2H-CuAlO2 [P6_3/mmc], (10-10) plane strained biaxially by -0.8%
functional: hybrid DFT (HSE06)
theoretical energy gap: 3.58 eV

CuPd3Ni4 [R-3m]
functional: DFT-PBEsol
theoretical energy gap: 0.00 eV